DFT results

Formula	Space group	System	Method	Remark	Result
amorphous In-Ga oxide (In:Ga = 1:1)	-	O atom (bonded to 2 In and 1 Ga; 3.67 Å from the defect) at interstitial H (charge -1; as a hydroxyl; nearest metals Ga at 2.4 Å, In at 2.7 Å, In at 2.8 Å, Ga at 3.0 Å and Ga at 3.1 Å)	r2SCAN	not checked against measurements; a learned potential made the glass; it may ionize in a larger cell; metals trap two of the electrons, and in HSE06 such forms are almost never as stable as charge +1; without the cell's charged background, about 0.2 eV higher per unit of positive charge; with the core hole its sign may differ	initial-state ΔBE(O 1s) vs. the O mean in the defect-free film -0.05 eV; O 1s binding energy shift in the initial-state approximation, relative to the same atom without the defect 0.23 eV
Mg substituting for W at the (211) twin boundary in C11b WSi2	-	one solute atom per 0.85 nm²	RPBE	not checked against measurements	Rice-Wang change in work of separation per solute atom, solute left in its as-cleaved position (negative if embrittling) -1.88 eV
hydroxylated α-Al2O3(0001), with 15.3 bridging OH per nm²	-	reaction O-H* + O-Ta(NMe2)4* → (O)2Ta(NMe2)3* + HNMe2 (later ligand exchange; following O-H* + Ta(NMe2)5 → O-Ta(NMe2)4* + HNMe2; the grafted Ta is bonded to one O of the surface), 1.37 nm² cell	rev-vdW-DF2//r²SCAN+rVV10	not checked against measurements	E(separated products) − E(initial state) -0.44 eV; reaction energy to separated products at the most favourable site found -0.69 eV; energy of reaction to the adsorbed products, without desorption -0.73 eV; ΔE for desorption of the volatile product 0.28 eV
amorphous indium gallium zinc oxide with an atomic ratio of In:Ga:Zn = 5:1:3	-	In atom (bonded to 5 O; 3.41 Å from the defect) at an O vacancy holding two H (charge 0; as two H on metals; the missing O was bonded to 2 In, 1 Ga and 1 Zn; nearest metals Zn at 2.1 Å, Ga at 2.1 Å, In at 2.2 Å, In at 2.3 Å and In at 3.4 Å)	HSE06 on r²SCAN geometries	such values missed their lab check, which had only other elements; a learned potential made the glass	C_Q(¹¹⁵In) 184 MHz
α-cristobalite SiO2(101) with 4.9 single silanols per nm²	-	reaction In-O-H* + InMe3 → In-O-InMe2* + CH4 (next cycle's ligand exchange; following O-H* + InMe3 → O-InMe2* + CH4 and then O-InMe2* + H2O → O-InMe(OH)* + CH4 and then O-InMe(OH)* + H2O → O-In(OH)2* + CH4; the grafted In is bonded to one O and one OH of the surface), 1.63 nm² cell	r²SCAN+rVV10	the reference surface relaxed to a lower form; the starting fragment isn't quite the equation's	TS bond length of the new H-C bond 1.59 Å; TS bond length of the new In-O bond 3.22 Å; saddle-point distance R(O···H) of the bond broken in the reaction 1.12 Å; saddle-point distance R(In···C) of the bond broken in the reaction 2.34 Å; lower bound on the imaginary frequency of the transition state 315 cm⁻¹
diamond cubic Si	Fd-3m, no. 227	complex of a sodium interstitial and a substitutional carbon impurity (Na_i–C_Si), total magnetization (μB): 1 for q = 0, 0 for q = -1	DD-r²SCAN	one charge is never the lowest (negative U); the pair isn't bound at some charges; such values missed their lab check	energy released on relaxing charge state 0 from the equilibrium geometry of charge state -1 to its own 0.19 eV; S (q = 0, from the q = -1 geometry) 14; effective vibrational quantum ħΩ at charge 0 along the generalized coordinate Q between charge states 0 and -1 13 meV; energy released on relaxing charge state -1 from the equilibrium geometry of charge state 0 to its own 0.19 eV; S (q = -1, from the q = 0 geometry) 13; effective vibrational quantum ħΩ at charge -1 along the generalized coordinate Q between charge states 0 and -1 15 meV
the aqueous cleavage of the Ge-O bond of Ge(GeH3)3-OGeH3 (a cluster model of germanium's native oxide) by H3PO4	-	3 further explicit waters, etchant at 1 mol/L, an alternative to the lowest path found, direct path with no adduct	ωB97M-V/SMD//B3LYP-D4	this method missed its lab check	overall free-energy barrier ΔG‡ (25 °C, largest climb from the reactants or any earlier minimum) 59.8 kJ/mol
HfO2	Pca21, no. 29	complex of a scandium-on-hafnium substitution and a fluorine-on-oxygen substitution (ScHf–FO), charge -1, spin 1/2, on the O site with 3 Hf at a mean 2.10 Å, about C1 symmetry, nucleus: Hf with 7 O at 2.05 to 2.23 Å, 3.41 Å from the atom with the most spin	DD-PBE0 on HSE06 geometries	this charge is never the stable one; the electron may be partly the host's own	net unpaired spin inside the atomic Voronoi polyhedron 0.019 electrons
β-Ga2O3	C2/m	Zn on Ga's site, on the Ga site with 4 O neighbours at a mean 1.84 Å, net spin 1 μB at charge 0 and 0 μB at charge -1, in a metastable form at charge -1	DD-r²SCAN	the host also self-traps holes; such values missed their lab check	Eem for hole capture at q = -1 (vertical, if radiative) 0.59 eV; vertical hole photoionization energy of the defect in charge state 0 3.26 eV
Al-terminated D0₂₃-ZrAl3(110) with adsorbed Al(CH3CH(CH2)CH3)Cl2	-	-	rev-vdW-DF2	-	change in zero-point energy upon adsorption -0.01 eV; net atoms-in-molecules (AIM) charge of the adsorbate -1.13 e; ΔWF on adsorption, 1.47 nm² per adsorbate 0.22 eV; largest harmonic frequency of the adsorbed species 2990 cm⁻¹
bare InP(110)	-	etch step SF6(g) → 2 F (each on 1 In) + SF4 (near the surface, with no covalent bond to it) (SF6 breaking its S-F bond), 1.47 nm² cell	HSE06-D3(BJ)//r²SCAN+rVV10	not checked against measurements; a spin crossing wasn't calculated; its electronic state is in doubt	activation energy of the reverse reaction 1.64 eV
F⁻(aq) cleavage of Si-O in Si(C6H5)(OH)2-OSiH3, a model cluster for a low-k film or a monolayer of silane	-	extra explicit waters: 3, etchant: 1 M, mechanism: associative	PBE0-D3(BJ)/SMD//B3LYP-D4	this method missed its lab check	overall free-energy barrier ΔG‡ (25 °C, largest climb from the reactants or any earlier minimum) 61.3 kJ/mol; decadic logarithm of the Eyring–Polanyi rate per bond in s⁻¹ at 25 °C with etchant at 1 mol dm⁻³ 2.1
hexagonal GeO2	-	complex of a silicon-on-germanium substitution and a silicon-on-germanium substitution (SiGe–SiGe), charge 0, C1 symmetry, local vibrational mode: the 2nd highest of 16	r2SCAN	-	fraction of the mode's kinetic energy on one of the two Si atoms of the defect 0.07; fraction of the mode's kinetic energy on the other of the two defect Si atoms 0.06
interfacial O-vacancy–NH complex at the amorphous Al2O3/β-Ga2O3(-201) interface	-	1.1 Å from interface 1 on the β-Ga2O3 side	HISS	one site in one model; a metastable level in HSE06; the passivant doesn't stay bonded at the defect; includes a wider rearrangement of the stack; the same calculation in HSE06 missed its lab check	(+2/+1) charge-state transition level above the valence-band edge of β-Ga2O3 2.89 eV; (+1/0) charge-state transition level above the valence-band edge of β-Ga2O3 1.73 eV
reaction [Co(C2H7NO)(H2O)4]³⁺ ⇌ [Co(C2H6NO)(H2O)4]²⁺ + H⁺ in aqueous solution	-	ligand, in any protonation state: ethanolamine	ωB97M-V/C-PCM//B3LYP-D4 with no outer waters and a literature proton hydration energy	the same calculation in ωB97M-V/SMD missed its lab check	negative base-10 logarithm of the acid dissociation constant at 25 °C -13.1
2H-phase WSe2 (P63/mmc) with 6.25% substitution of Cl for Se (dopant density 2.0×10²¹ cm⁻³)	-	bulk layered host at its undoped r2SCAN+rVV10 lattice constants, regularly spaced neutral dopants, without spin-orbit effects	TASK on r²SCAN+rVV10 geometries	not checked against measurements; the sampled k-points may miss some valleys	electron Fermi energy (EF − Ec) with the donors replaced by host atoms and their electrons compensated by jellium 0.233 eV
bulk AlP (F-43m) in which 1.56% of the aluminum sites are occupied by magnesium (impurity density 3.8×10²⁰ cm⁻³)	-	non-SOC calculation, ordered array of neutral impurities, host at its undoped r2SCAN lattice constants	TASK on r²SCAN geometries	not checked against measurements	distance of EF below the VB edge (undoped host, equal number of holes, jellium countercharge) 0.082 eV
adsorbed SiHSiH on Ir(100)	-	-	rev-vdW-DF2	some starts fell apart, so it may be short-lived	shortest Si-Ir distance (adsorbate Si, surface Ir) 2.39 Å; d(Si–H) in the adsorbate 1.50 Å; d_Si–Si of the adsorbed species 2.33 Å
rock salt Al0.75Sc0.25N with C on 2.08% of the anion sites and O on 2.08% of the anion sites	-	zero external stress, random alloy modelled by one Al36Sc12CN46O SQS	r²SCAN+rVV10	-	Al effective coordination number 5.8; average bond length lav of Al 2.054 Å; Sc effective coordination number 5.9; average bond length lav of Sc 2.155 Å; N effective coordination number 5.8; average bond length lav of N 2.074 Å
Ta diffusion along the coincidence interface of Ru(0001) with N-terminated TiN(111)	-	matched at 16:13 surface cells, rotated by 13.9°, TiN strained by 0.3% and 0.3%	r2SCAN	this method missed its lab check; an idealized interface	vacancy-mediated migration barrier of substitutional Ta on Ru sites along [2-1-10], as an Ta–vacancy pair 2.66 eV; vacancy-mediated migration barrier of substitutional Ta on Ru sites along [01-10], as an Ta–vacancy pair 2.66 eV
clean bixbyite-type Y2O3(111)	-	etch step *YBr + HBr(g) → *YBr-Br + H (on 1 O) (HBr splitting its H-Br bond; once the site has reacted with 1 HBr), simulation box with 1.94 nm² in-plane area	r²SCAN+rVV10	charges from the smooth valence density	q_Bader summed over the atoms from the gas (adsorbed product state) -0.10 e
wurtzite AlN with Ca on 8.33% of the cation sites and Hf on 8.33% of the cation sites	-	(0001) film at -1% biaxial strain, one quasi-random Al40Ca4Hf4N48 cell, uniform polarization reversal through the layered hexagonal structure	HSE06 on r²SCAN+rVV10 geometries	-	theoretical energy band gap (at the transition state) 2.98 eV
splitting of adsorbed SiI2N(C(CH3)(NCH3))(CH3) into surface-bound SiI2 and N,N'-dimethylacetamidinate fragments on the CoSi2(110) face terminated by both cobalt and silicon	-	Me-amd: N,N'-dimethylacetamidinate	RPBE//rev-vdW-DF2	not checked against measurements; an adsorbate has partly split	ΔEr (each adsorbed species calculated separately) -0.34 eV
bare W(110)	-	band of the W-C stretch of CH bonded to two C and W (mixed with the skeletal bend at CH bonded to two C and two W; skeletal bend at CH bonded to two C and W; the lower in wavenumber of 2 such; one mode per cell) at the reacting site after the step aniline → NHPh* + H* (aniline dissociates at a bond to H), 1.1 nm² cell	PBEsol	the product may have lower forms	average length of the bonds undergoing the stretching vibration 2.201 Å